strontium gallium telluride (Sr₂GaTe₄) (space group P2₁/m, No. 11) / r²SCAN / density of states within about 0.4 eV of the Fermi level 0.075 states/eV per atom